Computed values

amorphous Zr77Al23 oxide by r2SCAN+rVV10 (remark: a learned potential made the glass; this method failed its lab check; its conductivities tend to be low) => Allen-Feldman thermal conductivity at 300 K 1.06 W/(m K), thermal diffusivity at 300 K 0.422 mm²/s
melt-quenched amorphous SiBCH (atomic ratio Si:B:C:H = 35:11:46:8, ρ = 2.698 g/cm³) by r2SCAN+rVV10 (remark: a learned potential made the glass; this method failed its lab check; its conductivities tend to be low) => Allen-Feldman thermal conductivity at 300 K 1.38 W/(m K), thermal diffusivity at 300 K 0.650 mm²/s
amorphous C40H38Si22 at 1.772 g/cm³ by r2SCAN+rVV10 (remark: a learned potential made the glass; this method failed its lab check; its conductivities tend to be low) => Allen-Feldman thermal conductivity at 300 K 0.590 W/(m K), thermal diffusivity at 300 K 0.357 mm²/s
melt-quenched amorphous Si0.48Y0.36Al0.16Ox by r2SCAN+rVV10 (remark: a learned potential made the glass; this method failed its lab check; its conductivities tend to be low) => Allen-Feldman thermal conductivity at 300 K 0.800 W/(m K), thermal diffusivity at 300 K 0.378 mm²/s
melt-quenched amorphous Se0.58Ge0.42 by r2SCAN+rVV10 (remark: a learned potential made the glass; this method failed its lab check; its conductivities tend to be low) => Allen-Feldman thermal conductivity at 300 K 0.175 W/(m K), thermal diffusivity at 300 K 0.125 mm²/s
melt-quenched amorphous As0.42Te0.4Ge0.18 by r2SCAN+rVV10 (remark: a learned potential made the glass; this method failed its lab check; its conductivities tend to be low) => Allen-Feldman thermal conductivity at 300 K 0.136 W/(m K), thermal diffusivity at 300 K 0.105 mm²/s
melt-quenched amorphous hafnium silicon oxynitride (Hf0.62Si0.38O1.286N0.476) by r2SCAN+rVV10 (remark: a learned potential made the glass; this method failed its lab check; its conductivities tend to be low) => Allen-Feldman thermal conductivity at 300 K 0.667 W/(m K), thermal diffusivity at 300 K 0.294 mm²/s
melt-quenched amorphous La0.58Si0.42Ox by r2SCAN+rVV10 (remark: a learned potential made the glass; this method failed its lab check; its conductivities tend to be low) => Allen-Feldman thermal conductivity at 300 K 0.625 W/(m K), thermal diffusivity at 300 K 0.305 mm²/s
melt-quenched amorphous germanium-oxygen (33.3 at.% Ge and 66.7 at.% O) by r2SCAN+rVV10 (remark: a learned potential made the glass; this method failed its lab check; its conductivities tend to be low) => Allen-Feldman thermal conductivity at 300 K 0.565 W/(m K), thermal diffusivity at 300 K 0.305 mm²/s
melt-quenched amorphous aluminum yttrium oxynitride (Al0.5Y0.5O0.93N0.38) by r2SCAN+rVV10 (remark: a learned potential made the glass; this method failed its lab check; its conductivities tend to be low) => Allen-Feldman thermal conductivity at 300 K 0.892 W/(m K), thermal diffusivity at 300 K 0.400 mm²/s
melt-quenched amorphous In0.61Mg0.2Zn0.19Ox by r2SCAN+rVV10 (remark: a learned potential made the glass; this method failed its lab check; its conductivities tend to be low) => Allen-Feldman thermal conductivity at 300 K 0.763 W/(m K), thermal diffusivity at 300 K 0.301 mm²/s
melt-quenched amorphous ZrSiOx (Zr:Si = 67:33) by r2SCAN+rVV10 (remark: a learned potential made the glass; this method failed its lab check; its conductivities tend to be low) => Allen-Feldman thermal conductivity at 300 K 0.854 W/(m K), thermal diffusivity at 300 K 0.380 mm²/s
melt-quenched amorphous Ti0.47La0.2Al0.18Nb0.15Ox by r2SCAN+rVV10 (remark: a learned potential made the glass; this method failed its lab check; its conductivities tend to be low) => Allen-Feldman thermal conductivity at 300 K 0.903 W/(m K), thermal diffusivity at 300 K 0.379 mm²/s
melt-quenched amorphous S0.57As0.43 by r2SCAN+rVV10 (remark: a learned potential made the glass; this method failed its lab check; its conductivities tend to be low) => Allen-Feldman thermal conductivity at 300 K 0.187 W/(m K), thermal diffusivity at 300 K 0.134 mm²/s
melt-quenched amorphous S0.49Ge0.3Te0.21 by r2SCAN+rVV10 (remark: a learned potential made the glass; this method failed its lab check; its conductivities tend to be low) => Allen-Feldman thermal conductivity at 300 K 0.162 W/(m K), thermal diffusivity at 300 K 0.130 mm²/s
melt-quenched amorphous Sb0.4Se0.3As0.21Si0.09 by r2SCAN+rVV10 (remark: a learned potential made the glass; this method failed its lab check; its conductivities tend to be low) => Allen-Feldman thermal conductivity at 300 K 0.145 W/(m K), thermal diffusivity at 300 K 0.110 mm²/s
melt-quenched amorphous Si0.38Ba0.28Pb0.22Te0.12Ox by r2SCAN+rVV10 (remark: a learned potential made the glass; this method failed its lab check; its conductivities tend to be low) => Allen-Feldman thermal conductivity at 300 K 0.372 W/(m K), thermal diffusivity at 300 K 0.210 mm²/s
amorphous Ge14Se47Te39 by r2SCAN+rVV10 (remark: a learned potential made the glass; this method failed its lab check; its conductivities tend to be low) => Allen-Feldman thermal conductivity at 300 K 0.130 W/(m K), thermal diffusivity at 300 K 0.108 mm²/s
melt-quenched amorphous Ti0.74Hf0.19Ba0.07Ox by r2SCAN+rVV10 (remark: a learned potential made the glass; this method failed its lab check; its conductivities tend to be low) => Allen-Feldman thermal conductivity at 300 K 0.965 W/(m K), thermal diffusivity at 300 K 0.377 mm²/s
melt-quenched amorphous Hf-Zr-O (cation ratio Hf:Zr = 88:12) by r2SCAN+rVV10 (remark: a learned potential made the glass; this method failed its lab check; its conductivities tend to be low) => Allen-Feldman thermal conductivity at 300 K 0.886 W/(m K), thermal diffusivity at 300 K 0.344 mm²/s
melt-quenched amorphous silicon-carbon-nitrogen (44 at.% Si, 24 at.% C and 32 at.% N, ρ = 2.489 g/cm³) by r2SCAN+rVV10 (remark: a learned potential made the glass; this method failed its lab check; its conductivities tend to be low) => Allen-Feldman thermal conductivity at 300 K 1.14 W/(m K), thermal diffusivity at 300 K 0.609 mm²/s
melt-quenched amorphous Te0.43As0.3S0.16Ge0.11 by r2SCAN+rVV10 (remark: a learned potential made the glass; this method failed its lab check; its conductivities tend to be low) => Allen-Feldman thermal conductivity at 300 K 0.130 W/(m K), thermal diffusivity at 300 K 0.103 mm²/s
melt-quenched amorphous Ge0.5Se0.31Te0.19 by r2SCAN+rVV10 (remark: a learned potential made the glass; this method failed its lab check; its conductivities tend to be low) => Allen-Feldman thermal conductivity at 300 K 0.191 W/(m K), thermal diffusivity at 300 K 0.133 mm²/s
melt-quenched amorphous Te0.53As0.47 by r2SCAN+rVV10 (remark: a learned potential made the glass; this method failed its lab check; its conductivities tend to be low) => Allen-Feldman thermal conductivity at 300 K 0.130 W/(m K), thermal diffusivity at 300 K 0.104 mm²/s